At the r²SCAN level, orthorhombic WNiP$_{2}$ (#31) shows a density ρ of 9.27 g cm⁻³, an E$_{hull}$ (compound itself excluded from the hull) of 96 meV/atom, a cohesive energy E$_{c}$ of 5.26 eV/atom and a total DOS at the Fermi energy of 0.16 per eV per atom. At the PBEsol level, orthorhombic Cr$_{16}$SiB$_{15}$ (#38) shows a modulus of rigidity of 213 GPa and a Young modulus of 519 GPa. At the r²SCAN level, trigonal CoPd$_{2}$ (#164) shows a density ρ of 10.85 g cm⁻³, an E$_{hull}$ (compound itself excluded from the hull) of 39 meV/atom, a cohesive energy E$_{c}$ of 4.28 eV/atom and a total DOS at the Fermi energy of 0.91 per eV per atom. According to r²SCAN+rVV10, Ta2Te (P4/nmm) has a formation enthalpy of -0.26 eV/atom. According to r²SCAN, triclinic Ba$_{15}$GdMnSc$_{15}$O$_{40}$ (#1) (remark: the magnetic order is undecided) has a maximum atomic magnetic moment μ$_{max}$ of 6.85 Bohr magnetons, a saturation magnetisation μ_0M_s of 0.02 T and a ferromagnetic stabilization energy relative to the lowest competing magnetic order of -1 meV per magnetic atom. At the r²SCAN+rVV10 level, Mg7MoInSn7Sb16 (P1) shows a formation enthalpy of -0.10 eV/atom. According to r²SCAN, cubic Dy$_{5}$Al$_{3}$O$_{12}$ (#230) has a density ρ of 7.24 g cm⁻³ and an E$_{hull}$ (compound itself excluded from the hull) of 52 meV/atom. According to r²SCAN+rVV10, a (1$\bar{1}$0) slab of triclinic Cd$_{2}$Be$_{3}$Se$_{4}$S (#1) has a specific surface energy of 0.56 J/m^2. At the r²SCAN+rVV10 level, HgZn3Te4 (Pmc21) shows a bulk modulus K of 49 GPa. At the r²SCAN+rVV10 level, triclinic GdAg$_{7}$ZnSn$_{3}$Te$_{4}$Se$_{8}$ (#1) (remark: the magnetic order is undecided) shows a magnetic moment per atom of 0.29 Bohr magnetons per atom. At the r²SCAN level, monoclinic Mg$_{4}$Ti$_{3}$O$_{10}$ (#5) shows a modulus of rigidity of 67 GPa and a Young modulus of 176 GPa. At the r²SCAN level, orthorhombic Ba$_{6}$Mg$_{2}$MnSnMo$_{2}$O$_{18}$ (#71) shows a magnetic moment per atom of 0.00 Bohr magnetons per atom. According to DD-RSH-CAM, as a correction to r²SCAN+rVV10, a (001) slab of orthorhombic GaOF (#59) has an IP (DD-RSH-CAM) of 10.79 eV and a depth of the DD-RSH-CAM conduction band minimum below the vacuum level of 3.56 eV. According to r²SCAN+rVV10, orthorhombic Ag$_{2}$SiSe$_{3}$ (#36) has a density ρ of 5.51 g cm⁻³, an E$_{hull}$ (compound itself excluded from the hull) of 40 meV/atom and a cohesive energy E$_{c}$ of 3.50 eV/atom. At the r²SCAN+rVV10 level, the (0001) surface of Bi2Se (P-3m1) shows a WF of 5.13 eV. According to HSE06, tetragonal TlBa$_{2}$ReO$_{6}$ (#87) has a calculated bandgap energy of 1.74 eV. According to r²SCAN+rVV10, a (010) slab of triclinic Cs$_{6}$NaPb$_{5}$Br$_{18}$ (#2) has a specific surface energy of 0.25 J/m^2. According to r²SCAN+rVV10, a (0001) slab of rhombohedral YInS$_{2}$ (#166) has an ionization potential of 4.83 eV. According to r²SCAN+rVV10, monoclinic tin arsenide (#12) has a density ρ of 5.76 g cm⁻³, an E$_{hull}$ (compound itself excluded from the hull) of 11 meV/atom and a cohesive energy E$_{c}$ of 3.35 eV/atom. At the r²SCAN level, triclinic SrLa$_{3}$Cr$_{2}$Ru$_{2}$O$_{12}$ (#1) shows a modulus of rigidity of 77 GPa and a Young modulus of 203 GPa. At the r²SCAN level, argutite (germania) shows a modulus of rigidity of 149 GPa and a Young modulus of 373 GPa. When it is measured, the shear modulus is 150 GPa (tetragonal, isotropic average) and the Young's modulus is 378 GPa (tetragonal, isotropic average). According to r²SCAN, tetragonal Sc$_{2}$Rh$_{3}$Hg$_{2}$ (#123) has a magnetic moment per atom of 0.00 Bohr magnetons per atom. At the r²SCAN level, a ($\bar{1}$11) slab of triclinic Cu$_{6}$Zn$_{7}$Al$_{4}$Se$_{16}$ (#1) shows a specific surface energy of 0.47 J/m^2. At the r²SCAN level, a (102) slab of tetragonal Cd$_{2}$ZnBeTe$_{4}$ (#82) shows a specific surface energy of 0.30 J/m^2.